Simulation summary

Crystal	Case	Method	Remark	Result
vitreous As$_{2}$Se$_{3}$	one HF molecule, bottleneck geometry for a single cell: centre to nearest atom of the empty glass 2.06 Å, shortest guest–glass separation H···Se 2.03 Å	r2SCAN on r2SCAN+rVV10 geometries	not checked against measurements; a learned potential made the glass; a lower path may be missing	percolation barrier for permeation through the glass, measured from the free gas 0.45 eV; migration barrier from the lowest-energy site to the highest saddle point on the most favorable path through the glass 0.82 eV
vitreous ZrSiO$_{4}$	one Ne atom	rev-vdW-DF2 on r2SCAN+rVV10 geometries	not checked against measurements; a learned potential made the glass	median activation energy of permeability for 5 model cells (peak of the lowest-barrier path across the glass, gas-phase reference) 1.40 eV; median percolation barrier for diffusion through 5 glass cells, each measured from its deepest site 1.35 eV
amorphous TiSi2O6	one Kr atom, at one cell's bottleneck, in a ring of 2 Ti, 4 Si and 6 O atoms, centred 1.86 Å from the nearest atom of the undisturbed glass, closest contact Kr to O 2.73 Å	PBE0-D3(BJ) on r2SCAN+rVV10 geometries	not checked against measurements; a learned potential made the glass	percolation barrier for permeation through the glass, measured from the free gas 2.06 eV; migration barrier from the lowest-energy site to the highest saddle point on the most favorable path through the glass 2.33 eV
vitreous La$_{2}$Si$_{2}$O$_{7}$	one triplet O2 molecule	r2SCAN on r2SCAN+rVV10 geometries	not checked against measurements; a learned potential made the glass; the search can miss sites where the gas takes an electron or reacts; in some cells one of the path's saddles is unconfirmed, so the barrier may be too low, or a lower path may be missing, or the barrier is only a lower bound for its path	median activation energy of permeability for 5 model cells (peak of the lowest-barrier path across the glass, gas-phase reference) 2.09 eV; median percolation barrier for diffusion through 5 glass cells, each measured from its deepest site 1.72 eV
vitreous Y$_{2}$O$_{3}$	one H2 molecule, at one cell's bottleneck, in a ring of 3 Y and 3 O atoms, centred 1.81 Å from the nearest atom of the undisturbed glass, closest contact H to Y 2.10 Å	PBE0-D3(BJ) on r2SCAN+rVV10 geometries	not checked against measurements; a learned potential made the glass; for the intact gas, which may also react with the glass	percolation barrier for permeation through the glass, measured from the free gas 1.46 eV; migration barrier from the lowest-energy site to the highest saddle point on the most favorable path through the glass 1.47 eV
vitreous GeS$_{2}$	one N2 molecule, bottleneck geometry for a single cell: centre to nearest atom of the empty glass 2.48 Å, shortest guest–glass separation N···S 2.76 Å	r2SCAN+rVV10	not checked against measurements; a learned potential made the glass; one of the path's saddles is unconfirmed, so the barrier may be too low	percolation barrier for permeation through the glass, measured from the free gas 0.50 eV; migration barrier from the lowest-energy site to the highest saddle point on the most favorable path through the glass 0.71 eV; ZPE-corrected minus uncorrected permeation barrier 0.04 eV